First-principles data

[r2SCAN+rVV10] ZrCp(NMe2)3 adsorbed on W(110), with half a layer of O in threefold hollows (2×1), coverage 0.88 per nm², intact (remark: at best metastable, as a reacted form is lower in r2SCAN+rVV10): shortest bond from adsorbate N to surface W = 2.38 Å, shortest bond from adsorbate Zr to surface O = 2.19 Å, largest change in Zr-N bond length on adsorption = 0.315 Å, largest change in Zr-C bond length on adsorption = 0.099 Å, largest change in C-N bond length on adsorption = 0.032 Å